First-principles data

| Formula | Theory | Remark | Substitutional Mg energy relative to the most stable Mg site there [eV] | ΔE(Mg_Ru–V_Ru) vs. the lowest-energy Mg configuration there [eV] | ΔE of the Mg interstitial or interstitialcy vs. the most stable Mg configuration there [eV] |
|---|---|---|---|---|---|
| Mg transport along the (10-12)/[1-210] symmetric tilt grain boundary in hexagonal close-packed Ru | r²SCAN | this method missed its lab check | 0.00 | 1.13 | 3.67 |